First-principles data

transition-state theory on optB88-vdW//r2SCAN+rVV10 (no better than guessing on published processes) predicts that the initial uptake of RuO4 after the inhibitor 3-hexyne (100 Pa; a full layer wherever it stays) on Ru(0001) (bare) versus SiOCH, represented by methylated amorphous SiO2 with 2.8 Si–CH3 and 1.4 OH per nm² (precursor pressure at the surface 10 Pa) (remark: r2SCAN+rVV10 missed its lab check on sticking probabilities; first steps on ideal surfaces, not a film's selectivity; one patch of a glass that a learned potential made; the slab may have a lower form; this approach missed its lab check on selectivity; uptake on Ru(0001) is rough; uptake on SiOCH may be too low) has a lg of the substrate-to-substrate uptake rate ratio, Ru(0001) divided by SiOCH, T = 150 °C of 12.0, a lg of the substrate-to-substrate uptake rate ratio, Ru(0001) divided by SiOCH, T = 250 °C of 10.5 and a lg of the substrate-to-substrate uptake rate ratio, Ru(0001) divided by SiOCH, T = 350 °C of 9.5.